{"formula": "tetragonal Hf2IrRhMn2Ga2", "sg": "P-4m2", "xc": "PBEsol", "589 nm reflectivity [%]": 50.32, "real part of the complex refractive index at 589 nm": 3.735, "extinction coefficient at 589 nm": 2.766, "real part of the complex refractive index at 193 nm": 1.668, "extinction coefficient at 193 nm": 2.205}
{"formula": "triclinic C4H4GaI3N2", "sg": "P-1", "case": "-1.6% biaxial strain in the (001) plane", "xc": "HSE06+D3(BJ)", "calculated min. direct gap [eV]": 3.306}
{"formula": "rhombohedral Ti2GaAl3", "sg": "R-3m", "case": "on the lattice of Hf2GaAl3", "xc": "PBEsol", "Hill-averaged shear modulus GH [GPa]": 74.63, "E_Hill [GPa]": 172.9, "elastic stiffness c11 [GPa]": 184.9, "elastic stiffness c12 [GPa]": 33.03, "elastic stiffness c13 [GPa]": 35.36, "elastic stiffness c33 [GPa]": 181.3}
{"formula": "tetragonal Zr2VAg", "sg": "P4/mmm", "xc": "RPA@r2SCAN", "E_form [eV/atom]": 0.0}
{"formula": "tetragonal CaIn2Bi", "sg": "P4/mmm", "xc": "HLE17", "remark": "doubtful", "mean magnitude of the group velocity on the Fermi surface [10⁵ m/s]": 7.181}
{"formula": "tetragonal Sc2Ni9Ga", "sg": "P4/mmm", "case": "+2.4% biaxial strain in the (001) plane, other dimensions held", "xc": "PBEsol", "remark": "doubtful", "DOS spin polarization near EF [%]": -23.28}
{"formula": "Sb2SSeTe", "sg": "C2/m", "case": "-2% biaxial strain in the (100) plane", "xc": "PET-OMat-S+D3(BJ) (machine-learned potential)", "strain energy per atom [meV per atom]": 4.781, "⟨σ∥⟩ (tension positive) [GPa]": -1.464}
{"formula": "C26H8Br2F14N2O4", "sg": "P-1", "xc": "LDA", "remark": "doubtful", "harmonic mean of the directional hole effective masses [m₀]": 4.503}
{"formula": "trigonal CdMg5SSe5", "sg": "P3m1", "xc": "PET-MAD-S 1.6 (machine-learned potential)", "Hill-averaged shear modulus GH [GPa]": 17.63, "E_Hill [GPa]": 47.26, "elastic stiffness c11 [GPa]": 75.21, "elastic stiffness c12 [GPa]": 38.91, "elastic stiffness c13 [GPa]": 35.17, "elastic stiffness c33 [GPa]": 75.41}
{"formula": "tetragonal PICl6", "sg": "P-421m", "xc": "DD-RSH-CAM", "calculated min. direct gap [eV]": 5.104, "median photon energy of the optical transitions [eV]": 11.41}
{"formula": "Sb2S3", "case": "sheet, on the lattice of Sb2Se3", "xc": "HSE06@PBE", "calculated electronic band gap [eV]": 1.6}
{"formula": "Hf3ZrN2Te2", "sg": "P3m1", "xc": "MACE-MPA-0 (machine-learned potential)", "incompressibility [GPa]": 161}